DFT results

formula  symmetry  case  method  surface energy [J/m²]
Pd2GeSi(100) slab  Pmn2_1  3.5 Å thick film  PET-OMat-S (machine-learned potential)  0.98